Computed values

formula  case  method  remark  result
pristine TiN(100)  reaction [C2H3O2]* + Mo(cht)(CO)3 → [C2H3O2]Mo(cht)(CO)2* + CO (Mo(cht)(CO)3 = tricarbonyl(cycloheptatriene)molybdenum) at a full inhibitor layer of acetic acid (bound by AcOH → C2H3O2* + ½ H2; 5.6 per nm²), less one molecule per cell,, surface cell area 1.78 nm², p = 10 Pa  transition-state theory on optB88-vdW//r2SCAN+rVV10  not checked against measurements; a spectator ligand has slipped on or left its metal; an unconfirmed saddle; with estimated vibrations  base-10 logarithm of the unimolecular rate constant from the adsorbed state in s⁻¹ at 250 °C -11.6
amorphous Si3N4 with 4.3 NH2 and 4.3 NH per nm²  reaction Ru(tmm)(CO)3 → Ru(tmm)(CO)2* + CO (Ru(tmm)(CO)3 = tricarbonyl(trimethylenemethane)ruthenium) at a full inhibitor layer of benzoic acid (bound by PhCOOH + NH2* → C7H5O2* + NH3; 4.3 per nm²), 1.16 nm² cell, gas at 10 Pa  transition-state theory on HSE06-D3(BJ)//r2SCAN+rVV10  not checked against measurements; from a constrained structure, not a true saddle; its edge-sharing tetrahedra may be unusually reactive; one patch of a glass that a learned potential made; the slab has a lower form; with estimated vibrations  base-10 logarithm of the unimolecular rate constant from the adsorbed state in s⁻¹ at 250 °C -39.9
clean (0001) surface of ruthenium  reaction Ru(dmbd)(CO)3 → Ru(dmbd)(CO)2* + CO* (Ru(dmbd)(CO)3 = tricarbonyl(2,3-dimethylbutadiene)ruthenium) at a full inhibitor layer of pyridine (bound by pyridine → pyridine*; 2.5 per nm²), surface cell area 1.57 nm², p = 10 Pa  transition-state theory on rev-vdW-DF2//r2SCAN+rVV10  not checked against measurements; from a constrained structure, not a true saddle; other bonds change too; the inhibitors move aside, over an unknown barrier; the rate leaves out the wait in a deeper state, so may be far too fast; the top may be a constrained point on the way into the layer; with estimated vibrations  base-10 logarithm of the unimolecular rate constant from the adsorbed state in s⁻¹ at 250 °C -5.7
clean (111) surface of copper  reaction Hf(OiPr)4 → Hf(OiPr)3* + OiPr* (Hf(OiPr)4 = tetraisopropoxohafnium) at a full inhibitor layer of aniline (bound by aniline → C6H6N* + ½ H2; 5.4 per nm²), less one molecule per cell,, surface cell area 1.48 nm², p = 10 Pa  transition-state theory on optB88-vdW//r2SCAN+rVV10  not checked against measurements; from a constrained structure, not a true saddle; with estimated vibrations  base-10 logarithm of the unimolecular rate constant from the adsorbed state in s⁻¹ at 250 °C -20.1
a-Ta2O5 slab with 4.7 OH per nm² following the reaction MoCl5 → MoCl4(ads) + Cl(ads) (one O migrates from the surface onto Mo during relaxation of the product)  reaction MoOCl4* + H2 → MoHCl4(OH)*, surface cell area 1.27 nm², p = 10 Pa  transition-state theory on rev-vdW-DF2//r2SCAN+rVV10  not checked against measurements; a higher saddle may lie on the way; one patch of a glass that a learned potential made; the precursor's own reaction is doubtful; the reference surface relaxed to a lower form; the slab has a lower form; with estimated vibrations  base-10 logarithm of the unimolecular rate constant from the adsorbed state in s⁻¹ at 250 °C -7.3
amorphous SiO2 with 4.1 OH/nm²  reaction O-[C5H13O2Si]* + Ru(EtCp)2 → O-Ru(EtCp)* + [C5H13O2Si]EtCp (Ru(EtCp)2 = bis(ethylcyclopentadienyl)ruthenium) at a full inhibitor layer of trimethoxy(propyl)silane (bound by Si(nPr)(OMe)3 + H* → SiC5H13O2* + CH4O; 2.8 per nm²), less one molecule per cell,, surface cell area 1.45 nm², p = 10 Pa  transition-state theory on optB88-vdW//r2SCAN+rVV10  not checked against measurements; from a constrained structure, not a true saddle; one patch of a glass that a learned potential made; the slab has a lower form; with estimated vibrations  base-10 logarithm of the unimolecular rate constant from the adsorbed state in s⁻¹ at 250 °C -38.3
clean (110) surface of tungsten  reaction [C2H6N]* + Hf(OtBu)4 → OtBu* + [C2H6N]Hf(OtBu)3 (Hf(OtBu)4 = tetrakis(tert-butoxo)hafnium) at a full inhibitor layer of bis(dimethylamino)dimethylsilane (bound by SiMe2(NMe2)2 → SiC4H12N* + C2H6N*; 1.3 per nm²), surface cell area 1.48 nm², p = 10 Pa  transition-state theory on rev-vdW-DF2//r2SCAN+rVV10  not checked against measurements; from a constrained structure, not a true saddle; with estimated vibrations  base-10 logarithm of the unimolecular rate constant from the adsorbed state in s⁻¹ at 250 °C -31.9
amorphous HfO2 with 6.7 OH per nm²  reaction O-H* + Hf(MeCp)2Me(OMe) → O-Hf(MeCp)2(OMe)* + CH4 (Hf(MeCp)2Me(OMe) = methoxo(methyl)bis(methylcyclopentadienyl)hafnium) at a full inhibitor layer of aniline (bound by aniline + OH* → C6H6N* + H2O; 4.2 per nm²), less one molecule per cell,, 1.19 nm² cell, gas at 10 Pa  transition-state theory on optB88-vdW//r2SCAN+rVV10  not checked against measurements; a surface atom is drawn up, over an unknown barrier; an unconfirmed saddle; one patch of a glass that a learned potential made; with estimated vibrations  base-10 logarithm of the unimolecular rate constant from the adsorbed state in s⁻¹ at 250 °C -11.3
amorphous Al2O3 with 7.2 OH/nm²  reaction WF6 → WF5* + F* at a full inhibitor layer of aniline (bound by aniline + OH* → C6H6N* + H2O; 4.5 per nm²), surface cell area 1.11 nm², p = 10 Pa  transition-state theory on optB88-vdW//r2SCAN+rVV10  not checked against measurements; a higher saddle may lie on the way; one patch of a glass that a learned potential made; the slab has a lower form; with estimated vibrations  base-10 logarithm of the unimolecular rate constant from the adsorbed state in s⁻¹ at 400 °C -8.2
amorphous TiO2 with 4.1 OH/nm²  reaction O-[C4H12NSi]* + Ru(EtCp)2 → O-Ru(EtCp)* + [C4H12NSi]EtCp* (Ru(EtCp)2 = bis(ethylcyclopentadienyl)ruthenium) at a full inhibitor layer of bis(dimethylamino)dimethylsilane (bound by SiMe2(NMe2)2 + H* → SiC4H12N* + C2H7N; 2.0 per nm²), less one molecule per cell,, surface cell area 1.46 nm², p = 10 Pa  transition-state theory on rev-vdW-DF2//r2SCAN+rVV10  not checked against measurements; an unconfirmed saddle; one patch of a glass that a learned potential made; with estimated vibrations  base-10 logarithm of the unimolecular rate constant from the adsorbed state in s⁻¹ at 250 °C -21.5
hydrogen-passivated Si0.5Ge0.5(100)-(2×1) surface with a single H on every dimer atom  reaction Si-H* + Ru(tmm)(CO)3 → Si-Ru(CO)3(tmm·H)* (Ru(tmm)(CO)3 = tricarbonyl(trimethylenemethane)ruthenium), surface cell area 1.22 nm², p = 10 Pa  transition-state theory on rev-vdW-DF2//r2SCAN+rVV10  this method missed its lab check on sticking probabilities; from a constrained structure, not a true saddle; one random arrangement of the alloy; with estimated vibrations  base-10 logarithm of the unimolecular rate constant from the adsorbed state in s⁻¹ at 250 °C -4.1
dimerized Si(100)-(2×1) surface saturated with one Cl atom per dimer atom  reaction GeH4 → GeH3* + H* (opening one of the surface's Si-Si bonds), surface cell area 1.18 nm², p = 10 Pa  transition-state theory on rev-vdW-DF2//r2SCAN+rVV10  this method missed its lab check on sticking probabilities; an approximate top, which may be no true saddle  base-10 logarithm of the unimolecular rate constant from the adsorbed state in s⁻¹ at 250 °C -7.4
hydroxylated monoclinic ZrO2(-111), with 4.5 bridging OH per nm²  reaction [C4H8O]H* + Ru(EtCp)2 → [C4H8O]Ru(EtCp)* + EtCpH (Ru(EtCp)2 = bis(ethylcyclopentadienyl)ruthenium) at a full inhibitor layer of butanal (bound by butanal + H* → C4H9O*; 3.0 per nm²), less one molecule per cell,, 1.33 nm² cell, gas at 10 Pa  transition-state theory on optB88-vdW//r2SCAN+rVV10  not checked against measurements; an unconfirmed saddle; with estimated vibrations  base-10 logarithm of the unimolecular rate constant from the adsorbed state in s⁻¹ at 250 °C -12.1
a-WO3 with 4.1 OH/nm² (W native oxide model)  reaction O-[C5H13O2Si]* + Ru(EtCp)2 → O-Ru(EtCp)* + [C5H13O2Si]EtCp (Ru(EtCp)2 = bis(ethylcyclopentadienyl)ruthenium) at a full inhibitor layer of trimethoxy(propyl)silane (bound by Si(nPr)(OMe)3 + H* → SiC5H13O2* + CH4O; 2.0 per nm²), surface cell area 1.46 nm², p = 10 Pa  transition-state theory on optB88-vdW//r2SCAN+rVV10  not checked against measurements; a structure isn't fully relaxed; from a constrained structure, not a true saddle; one patch of a glass that a learned potential made; with estimated vibrations  base-10 logarithm of the unimolecular rate constant from the adsorbed state in s⁻¹ at 250 °C -43.2
Cu native-oxide surrogate, Cu2O(100) with 5.6 bridging OH per square nanometer  reaction [C4H9S]* + HfCl4 → Cl* + [C4H9S]HfCl3 at a full inhibitor layer of butanethiol (bound by BuSH + OH* → C4H9S* + H2O; 5.6 per nm²), less one molecule per cell,, surface cell area 1.43 nm², p = 10 Pa  transition-state theory on optB88-vdW//r2SCAN+rVV10  not checked against measurements; from a constrained structure, not a true saddle; the true top may be higher; with estimated vibrations  base-10 logarithm of the unimolecular rate constant from the adsorbed state in s⁻¹ at 250 °C -9.1
clean (110) surface of molybdenum  reaction Mo(C6H6)2 → C12H11Mo* + H* (by C-H scission) at a full inhibitor layer of acetylacetone (enol) (bound by Hacac → C5H7O2* + ½ H2; 3.3 per nm²), surface cell area 1.54 nm², p = 10 Pa  transition-state theory on rev-vdW-DF2//r2SCAN+rVV10  not checked against measurements; a spectator ligand has slipped on or left its metal; with estimated vibrations  base-10 logarithm of the unimolecular rate constant from the adsorbed state in s⁻¹ at 250 °C -17.2